Simulation summary

With r²SCAN, we obtain for ScWMo4 in C2/m an average volume per atom of 16 Å³/atom.
With rev-vdW-DF2, we obtain for ordered Ge0.875Si0.125 in P-4m2, tetragonal an average volume per atom of 24 Å³/atom.